DFT results

Ru at an Hf site in a-Hf41Si11N48 (averaged over the different sites) was studied in DFT (r2SCAN) (remark: a learned potential made the glass), where its Bader effective charge of Ru, positive for electron loss equals 0.30 e, its Bader atomic volume of Ru equals 17.0 Å^3, its magnetic moment of Ru equals 0.0 Bohr magnetons and its minimum interatomic distance to Ru equals 2.11 Å.
Zn-O bond cleavage in Zn(OH)(H2O)2-OZn(OH)(H2O)2 (a cluster model for In, Ga, Zn or Sn oxides such as IGZO or ITO) by aqueous NH3 (3 additional explicit water molecules, 1 M etchant, pathway in which the metal first binds the incoming group) was studied in ωB97M-V/C-PCM//B3LYP-D4 (remark: this method missed its lab check; the metal has fewer neighbors than in many solids, so may react far more easily than its film; the metal may hold too few waters; ωB97M-V's barriers on metals are below measured ones; forms with a further bridge, which can be much lower, were left out), where its activation free energy at 25 °C (largest rise from the reactants or any earlier minimum) equals 42.2 kJ/mol and its log₁₀(k_TST/s⁻¹) per bond (25 °C, [etchant] = 1 M) equals 5.4.
The reaction [C4H12NSi]* + Ru(dmbd)(CO)3 → [C4H12NSi]Ru(dmbd)(CO)2* + CO (Ru(dmbd)(CO)3 = tricarbonyl(2,3-dimethylbutadiene)ruthenium) at a full inhibitor layer of bis(dimethylamino)dimethylsilane (bound by SiMe2(NMe2)2 + H* → SiC4H12N* + C2H7N; 0.7 per nm²) on methylated amorphous SiO2 (a model of SiOCH), with 2.8 Si-CH3 and 1.4 OH per nm² (1.45 nm² cell) was studied in r2SCAN+rVV10 (remark: not checked against measurements; an unconfirmed saddle; one patch of a glass that a learned potential made; the slab may have a lower form), where its ΔETS (vs. separated reactants) equals 1.15 eV and its activation energy Ea referenced to the adsorbed state equals 1.76 eV.
Within ωB97M-V/C-PCM//B3LYP-D4, the aqueous oxidation of the Si-H bond of Si(SiH3)3-H (a cluster model of silicon) by ClO⁻ (3 further explicit waters, etchant at 1 mol/L, multistep oxidation) (remark: this method missed its lab check) is found to have an activation free energy at 25 °C (largest rise from the reactants or any earlier minimum) of 96.7 kJ/mol and a log₁₀(k_TST/s⁻¹) per bond (25 °C, [etchant] = 1 M) of -4.1.
The etch step H2O2(g) → H2O (near the surface, with no covalent bond to it) + O (on the site's own Si and its neighbour Si), with the surface's Si-Si (the named bond) parted (the first reaction of H2O2 near the Si-Si dimer bond of (*Si)2(*SiH)Si(OH)) on Si(100)(2×1)-H, one H atop each dimer atom (cell area 1.18 nm²) was studied in r2SCAN+rVV10, where its O-O interatomic distance at the saddle point, a bond the reaction breaks equals 1.68 Å and its lower bound on ν‡, the imaginary frequency at the saddle point equals 352 1/cm.
Within r2SCAN+rVV10, HfO2:Y (Pca2₁, 12.5% cation-site substitution, 3.12% of O sites vacant for charge balance) (0 GPa, Hf28Y4O62 quasirandom supercell, single configuration, single domain, 1-axis on the long axis, 3-axis on the polarization vector as defined from cubic fluorite) (remark: not checked against measurements) is found to have a stiffness coefficient C44 of 80 GPa, a stiffness coefficient C55 of 61 GPa and a stiffness coefficient C66 of 106 GPa.
polar orthorhombic (Pca21) Hf0.5Zr0.5O2 with La on 6.25% of the cation sites and compensating vacancies on 1.56% of the O sites (clamped to the polar phase's (001) plane at 0% biaxial strain, in its own lowest orientation, one quasi-random Hf15Zr15La2O63 cell) was studied in r2SCAN+rVV10 (remark: not checked against measurements), where its energy referenced to the polar Pca21 film equals 0.0 meV per formula unit.
Within r2SCAN+rVV10, the reaction [C5H9O2]* + Mo(CO)6 → [C5H9O2]Mo(CO)5* + CO at a full inhibitor layer of pivalic acid (bound by tBuCOOH + OH* → C5H9O2* + H2O; 3.6 per nm²), less one molecule per cell, on amorphous Al2O3 surface with an OH density of 7.2 nm⁻² (supercell area of 1.11 nm²) (remark: not checked against measurements; one patch of a glass that a learned potential made; the slab has a lower form) is found to have a ΔETS (vs. separated reactants) of 1.10 eV, an activation energy Ea referenced to the adsorbed state of 1.62 eV, an E(adsorbed products) − E(separated reactants) of 0.60 eV and an energy of the separated products relative to the separated reactants of 1.02 eV.
The reaction CBr4(g) → CBr3* + Br* (dissociative adsorption; CBr3 goes to the As atom and Br to the Ga atom) at two bonded surface atoms (bare Ga and bare As) on bare A face of GaAs(111) reconstructed with 2×2 periodicity (surface supercell of 1.66 nm²) was studied in r2SCAN+rVV10 (remark: this method missed its lab check on barriers), where its Ea (relative to the adsorbed state) equals 0.26 eV, its relative energy of the transition state (zero = separated reactants) equals -0.36 eV and its energetic span δE, max(Ej − Ei) with state j after state i equals 0.26 eV.
Within DFT (r2SCAN), the Co-O pair (Co on Al's site and interstitial O) in Al [Fm-3m] (108-site supercell, 2.10 Å apart, sharing no host neighbours, O beside 3 Al) is found to have a change in total relaxation volume on association of the two defects of 3.4 Å^3, a maximum displacement d_max of the host atoms of 0.10 Å, a QTAIM atomic charge q(Co) of -1.55 e, a shortest Co-Al interatomic distance of 2.49 Å, an off-centre shift of cobalt relative to its lattice site of 0.37 Å and a QTAIM atomic charge q(O) of -1.73 e.
the gas-phase dissociative ionization e⁻ + SbH2(tBu) → SbH2 + tBu⁺ + 2 e⁻ was studied in PBE0-D3(BJ)//ωB97X-D3(BJ) (remark: not checked against measurements), where its thermochemical threshold Eth(0 K) equals 8.69 eV.
Within BEEF-vdW + harmonic transition-state theory on rescaled rev-vdW-DF2 geometries and vibrations, diffusion of subsurface B toward the Al/Ni-terminated NiAl(110) surface (1.4 B/nm², subsurface (≤ 2.15 Å deep) → surface, most stable site of each) (remark: not checked against measurements) is found to have a log₁₀ rate constant (s⁻¹) at 200 °C of 11.7, a log₁₀ rate constant (s⁻¹) at 300 °C of 12.0 and a log₁₀ rate constant (s⁻¹) at 400 °C of 12.1.
Within PBEsol on r2SCAN geometries, a neutral missing Ti atom (V_Ti) in pentatitanium trisilicide [P63/mcm, #193] (remark: not checked against measurements) is found to have a formation energy referenced to bulk Ti of 3.00 eV.
Within ωB97M-V/SMD//B3LYP-D4, Si–N bond cleavage by HF together with H3O⁺ in the silicon nitride cluster model Si(NH2)3-N(SiH3)2 in aqueous solution (1 M pre-complexed etchant, +3 explicit H2O, associative route) (remark: this method missed its lab check; the change with temperature is unreliable; probably overstates the barrier, as another protonated group would leave first; ωB97M-V's Si-N barriers are far below those from measured etch rates) is found to have an activation free energy at 80 °C (largest rise from the reactants or any earlier minimum) of 85.8 kJ/mol and a log10 of the per-bond transition state theory rate in s⁻¹ at 80 °C with 1 M preformed etchant complex of 0.2.
Within optB88-vdW//rev-vdW-DF2, scission of surface-bound MoO2(C2H5)F into surface-bound MoO2F and C2H5 on Mo(110) (remark: this method puts whole depositions too far uphill) is found to have an energy of reaction with all species adsorbed separately of -0.42 eV.
bulk Si (Fd-3m) containing Ga_Si defects at a site fraction of 0.781% (3.9×10²⁰ cm⁻³) (periodic charge-neutral doping, pristine r2SCAN lattice constants, SOC not included) was studied in TASK on r2SCAN geometries (remark: the same calculation in HSE06 missed its lab check), where its hole optical mass from rigid-band filling of the pure host to the same carrier concentration equals 0.313 m_e and its unscreened intraband plasma energy ħω_p of the dopant-free host with the Fermi level rigidly shifted to the same hole density equals 1.31 eV.
Within r2SCAN on r2SCAN+rVV10 geometries, a free-standing wurtzite (P6_3mc) ZnO(0001) slab with 2 cation layers (2×2 supercell, 2 OH⁻ adsorbed on the positive surface and as many H⁺ on the negative surface per 36 Å² cell) (remark: not checked against measurements) is found to have a surface energy γ (mean of both faces, relative to the crystal and free H2O at 0 K) of 0.46 J/m² and an energy above the bulk hexagonal wurtzite phase (P63mc) plus free H2O at 0 K of 261.5 meV per cation.
An O atom (bonded to Mo, and to Zr of the surface) of intact adsorbed MoO2Cl2 on clean m-ZrO2(-111) (at a coverage of 0.75/nm²) was studied in r2SCAN+rVV10 (remark: at best metastable, as a reacted form is lower), where its r(O-Mo) equals 1.77 Å, its d(O–Zr_surf) equals 2.15 Å and its height along the surface normal, measured from the adsorbate-free slab's topmost heavy atom equals 0.7 Å.
Within r2SCAN+rVV10, an O atom (in ClMoO2; bonded to Mo, and to 2 Cu of the surface) of reacted MoO2Cl2 (split into ClMoO2 (on Cu) and Cl (on Cu)) on bare Cu(100) surface (at a coverage of 0.99/nm²) (remark: other products may be lower) is found to have a r(O-Mo) of 1.79 Å, a shortest O–Cu bond length to the surface of 2.06 Å, a max. O-Cu bond length (adsorbate-substrate) of 2.10 Å and a height along the surface normal, measured from the adsorbate-free slab's topmost heavy atom of 1.7 Å.
Within r2SCAN+rVV10, HfCp2Me2 adsorbed on bare Ru(0001) (coverage 0.99 per nm², intact) (remark: at best metastable, as a reacted form is lower in r2SCAN+rVV10) is found to have a shortest C_ads–Ru_surf bond distance of 2.18 Å, a maximum change in Hf–C bond length upon adsorption of 0.077 Å and a largest Δd(C-C) on adsorption of 0.068 Å.
Within HSE06 ΔSCF on r2SCAN geometries, N-site P neighboring a F interstitial (P_N–F_i) in gallium nitride (charge +3, atom: P with 2 N at 1.71 to 1.79 Å and 3 Ga at 2.15 to 2.59 Å, part of the defect) (remark: such values missed their lab check, which had only other elements) is found to have a P 2p core-level binding energy shift relative to substitutional P on the Ga site in charge state +2 of -2.70 eV.
Within HSE06 (relaxed in HSE06), N on O's site in amorphous In-Ga-Zn oxide (In:Ga:Zn = 4:1:1) (at an O site originally bonded to In at 2.08 Å, In at 2.12 Å, In at 2.13 Å) (remark: a learned potential made the glass; not checked against measurements, and a related check on crystals missed; one site in one model) is found to have an E_CBM - E(0/-) of -0.43 eV and an acceptor ionization energy (0/-) of 2.66 eV.
boron-doped wurtzite AlN (16.7% of cation sites) ((0001) film under +3% biaxial strain, one quasirandom Al40B8N48 supercell, lowest of the unconstrained polarization-reversal paths found, 48 f.u. reversed) was studied in r2SCAN+rVV10 (remark: not checked against measurements), where its polarisation switching barrier equals 71.3 meV per formula unit.
Within rev-vdW-DF2//r2SCAN+rVV10, SiI4-adsorbed hydroxylated m-HfO2 (-111) surface, 2.3 bridging and 2.3 terminal OH groups/nm² (coverage 0.76 per nm², reacted: split into SiI3 (on Hf and O) and I (on Hf), 1 I-Si bond opened) (remark: not checked against measurements; other products may be lower) is found to have an E_ads for reactive adsorption from the gas phase (negative if exothermic) of -2.21 eV.
Within transition-state theory on optB88-vdW//r2SCAN+rVV10, the reaction RuCpEt(CO)2 → RuC9H10O2* (in which the surface's Si-N bond parts; RuCpEt(CO)2 = dicarbonyl(cyclopentadienyl)(ethyl)ruthenium) at a full inhibitor layer of acetic acid (bound by AcOH + NH2* → C2H3O2* + NH3; 4.3 per nm²), less one molecule per cell, on a-Si3N4 with 4.3 NH2/nm² and 4.3 NH/nm² (A = 1.16 nm², P = 10 Pa) (remark: not checked against measurements; its edge-sharing tetrahedra may be unusually reactive; one patch of a glass that a learned potential made; the slab has a lower form; with estimated vibrations) is found to have an Arrhenius activation energy Ea with the adsorbed state as initial state, T = 250 °C of 1.49 eV, a log10 of the rate constant from the adsorbed state in s⁻¹ at 250 °C of -3.3, a decadic logarithm of the reverse reaction rate constant, k in s⁻¹, at 250 °C of -0.6 and a log10(forward TOF / s⁻¹) at 250 °C, without the back reaction of -8.3.
HF attack on Si(CH2SiH3)2(OH)-CH2SiH3 (a cluster representing SiC or SiCO) in water leading to Si–C cleavage (3 additional explicit water molecules, 1 M etchant, dissociative pathway) was studied in ωB97M-V/SMD//B3LYP-D4 (remark: this method missed its lab check), where its ΔG of the reactant complex vs. separated reactants (25 °C) equals 19.6 kJ/mol, its TS1 Gibbs energy minus the sum of the isolated reactant Gibbs energies (H transfer, T = 25 °C) equals 149.3 kJ/mol, its ΔG for forming the first intermediate from the separated reactants at 25 °C, prior to bond cleavage equals 138.6 kJ/mol, its Gibbs energy of the second reaction intermediate referenced to the infinitely separated reactants (after bond scission, with no group in its place, 25 °C) equals 117.5 kJ/mol and its Gibbs free energy of the product complex relative to the separated reactants at 25 °C equals -88.5 kJ/mol.
Within ωB97M(2)//PBE0-D3(BJ), the gas-phase reaction Ir(iPr-amd)(C2H4)2 → Ir(C2H4)2 + iPr-amd (iPr-amd: N,N'-diisopropylacetamidinato) (remark: not checked against measurements; far from the other functionals) is found to have a bond dissociation enthalpy, ΔH_298 of 367.3 kJ/mol.
the •Ga≡N3 defect near the interface of SiO2 on polar-face GaN (in the GaN, 0.7 Å away from interface 1 with SiO2, gallium face (0001)) was studied in hybrid DFT (HSE06) (remark: one site in one model; this method failed its lab check on Si and SiC), where its +1/0 trap level above the GaN valence band edge equals 3.00 eV.
the gas-phase dissociative electron attachment e⁻ + Mo(NtBu)(NMe2)2 → Mo(NtBu)(NMe2)⁻ + NMe2 was studied in PBE0-D3(BJ)//ωB97X-D3(BJ) (remark: not checked against measurements; a ground state's spin is unsure), where its thermochemical threshold Eth(0 K) equals 2.30 eV.
Within hybrid DFT (HSE06), a Ge dangling bond bonded to two Si atoms and one Ge atom near the interface between SiO2 and fully relaxed Si0.25Ge0.75(001) (0.9 Å into the Si0.25Ge0.75 from interface 1, total charge +1, reaction: Ge-H + H on an anion → bare Ge + H2) (remark: one path at one site in one model; this method missed its lab check) is found to have a saddle-point energy referenced to the lone neutral dangling bond, a free H2 molecule and a hole at the Si0.25Ge0.75 VBM of 0.85 eV and an EFS relative to isolated DB⁰ + H2(g) + h⁺ at the Si0.25Ge0.75 VBM of 0.38 eV.
the TMA precursor adsorbed on bare Au(111) (non-dissociative adsorption, θ = 0.86 nm⁻²) was studied in r2SCAN+rVV10 (remark: the real surface's reconstruction is left out), where its shortest Al_ads–Au_surf bond distance equals 2.63 Å, its shortest C_ads–Au_surf bond distance equals 2.23 Å and its maximum change in Al–C bond length upon adsorption equals 0.318 Å.
Within optB88-vdW//rev-vdW-DF2, PF3(ads) on Co(0001) (A = 0.85 nm²) (remark: not checked against measurements; at best metastable in rev-vdW-DF2; a forced packing, past saturation) is found to have a mean adsorption energy per adsorbate at 7.1 per nm² (negative values mean binding) of -0.45 eV.